DFT results

bare W(110), surface W atom (bonded to 10 W, and to F of the adsorbate; level with the adsorbate-free surface's top heavy atom; one of 4 alike) beside reacted NF3 (split into N (on W) and 3 × F (on W)), coverage 0.88 per nm² by r²SCAN ΔSCF on r²SCAN+rVV10 geometries (remark: its lab check passed, but had no case like this; other products may be lower) → W 4f7/2 core-level binding energy (CLBE, Fermi-level reference, aligned to one measured peak) 31.39 eV, W 4f7/2 chemical shift referenced to the substrate's own W 4f7/2 line 0.00 eV, W 4f7/2 core-level shift excluding final-state screening, relative to the same line of the substrate 0.13 eV, final-state (screening) contribution to the W 4f7/2 binding energy shift from the substrate line -0.13 eV